PET-OMAD-S (machine-learned potential) gives KCuP [P63/mmc] a heat of formation of -0.23 eV/atom. PET-MAD-S 1.6 (machine-learned potential) predicts that TiTaRhAl [P4mm] has a mean atomic volume of 15.6 Å³ per atom.